DFT results

Crystal & Symmetry & Method & Result \\
\hline
TlCoInCl₆ & C2, #5 & r2SCAN+U+rVV10 & mean electron mass 22.00 m_e \\
Ir₄PtIn₅ & P4/mmm, #123 & r²SCAN & states at the Fermi level 0.29 per eV per atom \\
PtSe2Br2 & C2/m & r2SCAN+rVV10 & nearest neighbours (Se–Se) 2.40 Å; nearest neighbours (Pt–Br) 2.48 Å \\
EuAu₂Al₂ & P4/nmm, #129 & r²SCAN & elastic constant (C11) 139 GPa; elastic constant (C12) 45.2 GPa; elastic constant (C13) 77.6 GPa; elastic constant (C33) 125 GPa; elastic constant (C44) 36.4 GPa; elastic constant (C66) 24.6 GPa \\
YSc₂Zr₂ & P4/mbm, #127 & r²SCAN & field gradient Vzz (Zr) -5.48 ×10²¹ V/m²; field gradient's asymmetry (Zr) 0.68; quadrupole coupling size (Zr) 23.3 MHz; highest NQR line (Zr) 6.51 MHz \\
Li₂PbSnCl₆ & R3, #146 & r2SCAN+rVV10 & mean Bader charge (Li) 0.91 e; mean Bader charge (Pb) 1.35 e; mean Bader charge (Sn) 1.35 e; mean Bader charge (Cl) -0.75 e \\
TlCuMn₂Cl₈ & P-3, #147 & r2SCAN+U+rVV10 & volume 24 Å³/atom \\
Hf₂CrPt & P4/mmm, #123 & r²SCAN & states at Fermi level with spin-orbit coupling 0.66 per eV per atom; cohesive energy with spin-orbit coupling 5.68 eV/atom \\